First-principles data

| Compound | System | Method | Remark | per-cell gain in infrared absorption intensity, given as that of one equally tall line [km/mol] |
|---|---|---|---|---|
| bare Ir(111) | gain peak (mostly the bend of CH bonded to two C, Ir and Ru) in the infrared difference spectrum (after less before, reacting groups only, field normal to the surface, 20 cm-1 line width) of the step Ru(EtCp)2 → C14H17Ru* + H* (Ru(EtCp)2 dissociates at a C-H bond of an ethyl's CH3), 1.0 nm² cell | r2SCAN+rVV10 | not checked against measurements; the product may have lower forms | 1.1 |